* RbBiSbF7 [No. 4]: r²SCAN, of the electrons alone, at long wavelengths refractive index n 1.590, birefringence δ 0.033
* KSn3SbTe5 [No. 8]: DFT (r2SCAN) volume 34 Å3/atom
* NiP8 [No. 12]: r²SCAN+rVV10 D_calc 3.20 g/cm³, energy relative to the most stable decomposition products 62 meV/atom, atomization energy per atom 3.79 eV per atom
* Zn6SnO8 [No. 225]: hybrid DFT (HSE06) minimum vertical separation between the two lowest conduction bands near the CBM (HSE06, up to 5 eV) 3.41 eV
* NaLiCu2Te2 [No. 160]: hybrid DFT (HSE06) volume 22 Å3/atom
* Na2Li3Hg2Bi5 [No. 107]: r²SCAN+rVV10 D_calc 8.33 g/cm³, energy relative to the most stable decomposition products 21 meV/atom, atomization energy per atom 2.10 eV per atom, Fermi-level density of states 0.26 per eV per atom
* Pd3H2 [No. 164]: DFT (r2SCAN) total magnetic moment per atom 0.0 μB per atom
* lanthanum lutetium oxide [No. 161], temperature: 300: Boltzmann equation in PET-MAD, on a structure that the potential relaxed and DFT didn't off-diagonal share of the lattice thermal conductivity at 300 K in an MLIP-based BTE calculation 4 %, proportion of heat-carrying phonon scattering due to 4-phonon interactions at 300 K (Peierls-Boltzmann equation, machine-learning force field) 4 %, phonon mean free path at 50% cumulative lattice thermal conductivity at 300 K (BTE, machine-learning potential) 66.0 nm
* Sm2InGe2 [P4/mbm]: DFT (r2SCAN) formation enthalpy -0.8 eV per atom
* KY2CuS4 [No. 63], temperature: 300, bands: hse06, carriers: holes, doping: 19: phonons at Γ and the response to a field (r²SCAN) static permittivity entered in the AMSET transport calculation 13.6, effective polar optical phonon energy 34 meV
* potassium diiodoargentate [No. 140]: DFT-PBEsol pressure coefficient of the mean refractive index 52.68 10⁻³ per GPa, maximum stress-optic constant C 28.52 per TPa, maximum acousto-optic figure of merit M2 for longitudinal waves 75.61 10⁻¹⁵ s³/kg, max. Brillouin FOM (n⁷p²/ρv) 780.1 10⁻⁹ m² s/kg
* AgAlSeS [No. 156]: DFT (r2SCAN) total magnetic moment per atom 0.0 μB per atom
* thallium(I) fluoride [No. 216]: r²SCAN+rVV10 formation enthalpy -1.7 eV per atom [experiment: TlF (Pbcm): formation enthalpy -1.683 eV/atom (298 K)]
* Li2RhBeP2 [No. 115]: DFT (r2SCAN) total magnetic moment per atom 0.0 μB per atom
* Mo4PdP5 [No. 194]: DFT (r2SCAN) D_calc 7.28 g/cm³, atomization energy per atom 4.87 eV per atom, Fermi-level density of states 0.523 per eV per atom
* KMgAs [F-43m]: DFT (r2SCAN) total magnetic moment per atom 0.0 μB per atom
* CsAuSe [No. 63]: DFT (r2SCAN) (remark: without LO-TO splitting) highest phonon wavenumber at q = 0 (without LO–TO splitting) 228 1/cm
* Ba2MnZn2As2O2 [No. 139]: DFT (r2SCAN) (remark: the magnetic order is undecided) max. atomic moment 3.99 μB, μ_0M_s 0.00 T, magnitude of the spin polarisation of the Fermi-level density of states 0.0 %, energy by which FM order is favored over the best competing order -3 meV per magnetic atom
* BaZn2 [P6/mmm]: r²SCAN+rVV10 energy relative to the most stable decomposition products 39 meV/atom, Fermi-level density of states 0.67 per eV per atom
* HgInGa3 [No. 107]: DFT (r2SCAN) D_calc 8.05 g/cm³, energy relative to the most stable decomposition products 89 meV/atom, atomization energy per atom 2.20 eV per atom, Fermi-level density of states 0.30 per eV per atom
* Ag2PtBr6 [No. 148]: r²SCAN+rVV10 volume 26 Å3/atom
* WO3 [P63]: a switching path (energies and Berry phases in LDA) intrinsic coercive field 1.8 MV/cm
* carbon nitride [No. 187]: r²SCAN+rVV10 with independent particles and HSE06's gap, where absorption reaches 1 per μm (remark: 1.48 eV above the gap) optical absorption edge taken at α = 1 μm⁻¹ 3.98 eV
* CuNbSe2 [No. 186]: DFT (r2SCAN) formation enthalpy -0.7 eV per atom
* ZrCrB2 [No. 62]: a learned potential, which relaxed it where DFT didn't MLIP-relaxed volume 10.80 Å3/atom, E_form (relaxed and evaluated with an ML potential) -0.620 eV per atom, ΔE_hull from MLFF-only structural relaxation 189 meV/atom
* RbMg2Sb2H [P3m1]: DFT-PBE total magnetic moment per atom 0.0 μB per atom
* Pd2As [Cmc21]: DFT (r2SCAN) energy width of the hyperbolic regime 0.00 eV, C* value in CIELAB colour space 2, L* value 80, a* 1, b* value 1, plasma energy (minimum over polarisation directions) 2.89 eV
* Na2Ta2O5F2 [No. 4]: hybrid DFT (HSE06) computed electronic band gap 4.6 eV
* Fe2B3 [P63/mmc]: DFT (r2SCAN) formation enthalpy 0.0 eV per atom
* La2C2I [C2/c]: r²SCAN, from the Fermi surface average Drude plasma frequency 2.65 eV
* BaGaSiH [No. 164]: hybrid DFT (HSE06) computed minimum direct band gap 0.30 eV
* Li2TiCu [No. 129]: DFT (r2SCAN) total magnetic moment per atom 0.0 μB per atom